| Formula | Symmetry | System | Functional | Density of electronic states g(E) within roughly 0.4 eV on either side of the Fermi level [states/eV per atom] |
|---|---|---|---|---|
| Ca₂Au₄AgAl₃ | C222 | Cu dopant on an Au site (site 2 of 3), 1 in 12 | r2SCAN+SOC | 0.388 |